compound & symmetry & system & method & remark & result \\
\hline
an extra Zn atom in amorphous Zr2Al2O7 & - & charge +2, mean over cells & DFT-r2SCAN & a learned potential made the glass & Bader charge of Zn (at the transition state of migration) 1.31 e; net spin moment (at the transition state of migration) 0.0 μB; distance from Zn to its nearest atom (at the transition state of migration) 1.90 Å; strain energy of the glass (at the transition state of migration) 3.11 eV \\
Ir & Fm$\bar{3}$m, #225 & (111) cleavage through a layer of substitutional Zn on Ir sites, 1 Zn per 4 primitive in-plane unit cells (planar density 3.91 × 10¹⁴ cm⁻²), electrically neutral cell, cleaved between layers initially 2.22 Å apart, Zn on the relaxed fracture surface & DFT-r2SCAN & - & Bader charge of Zn 0.63 e; shortest Zn-Ir distance 2.732 Å; height of Zn above the outermost host atom 0.28 Å \\
excess Zn atom in non-crystalline Cu$_{50}$Zr$_{50}$ & - & initially placed in the largest voids and relaxed, averaged over sites & DFT-r2SCAN & a learned potential made the glass & Bader charge of Zn (at the easiest hop's saddle) -0.92 e; Bader volume of Zn (at the easiest hop's saddle) 19.2 Å³; magnetic moment of Zn (at the easiest hop's saddle) 0 μB; distance from Zn to its nearest atom (at the easiest hop's saddle) 2.43 Å \\
TaN & P$\bar{6}$2m, #189 & zinc replacing tantalum, energetically preferred site among the inequivalent ones & DFT-r2SCAN & - & Bader charge of Zn 0.92 e; magnetic moment of Zn 0 μB; relaxation volume -1.1 Å³; shortest Zn-N distance 2.03 Å \\
wurtzite (B4) ZnO with a bare (10$\bar{1}$0) surface & - & surface Zn atom (bonded to 3 O, and to Cl of the adsorbate; 0.2 Å below the adsorbate-free surface's top heavy atom; one of 2 alike) beside reacted BCl3 (split into BCl2 (on O and Zn) and Cl (on Zn)), at a coverage of 0.75/nm² & r2SCAN on r2SCAN+rVV10 geometries & other products may be lower & Bader charge of Zn (ground state) 1.24 e; Bader charge of Zn (with the core hole, counting its charge) 1.82 e; range of the initial-state Zn 2p3/2 shifts over the like atoms (highest less lowest) 0.31 eV \\
α-Al$_{2}$O$_{3}$ & R$\bar{3}$c, #167 & chlorine–zinc defect pair ($\mathrm{Cl_{O}}$–$\mathrm{Zn_{Al}}$), charge 0, atom: Zn with 5 O at 1.86 to 2.41 Å and 1 Cl at 2.35 Å, part of the defect & DFT-r2SCAN & - & Bader charge of Zn (ground state) 1.33 e \\
zinc-blende ZnSe & - & nitrogen–vacancy defect pair ($\mathrm{N_{Se}}$–$\mathrm{Va_{Se}}$), charge state +1 & DFT-r2SCAN & - & Bader charge of Zn (one atom 4.9 Å from the defect's centre) 0.78 e; Bader charge of Se (mean over 4 atoms 5.2 Å from the defect's centre) -0.81 e; Bader charge of Se (mean over 2 atoms 5.3 Å from the defect's centre) -0.80 e; Bader charge of Se (mean over 2 atoms 5.4 Å from the defect's centre) -0.80 e; Bader charge of Se (one atom 5.9 Å from the defect's centre) -0.81 e; Bader charge of Se (one atom 6.1 Å from the defect's centre) -0.80 e \\
bare zinc-blende ZnS(110) & - & surface Zn atom (bonded to 3 S, and to O of the adsorbate; 0.3 Å below the adsorbate-free surface's top heavy atom) beside intact adsorbed acetic acid, coverage 0.82 per nm² & r2SCAN on r2SCAN+rVV10 geometries & - & Bader charge of Zn (ground state) 1.03 e; Bader charge of Zn (with the core hole, counting its charge) 1.54 e \\
zinc-blende GaP & F-43m & Zn on Ga's site next to interstitial H, charge 0, atom: Zn with 1 H at 1.89 Å and 3 P at 2.29 Å, part of the defect & DFT-r2SCAN & - & Bader charge of Zn (ground state) 0.62 e \\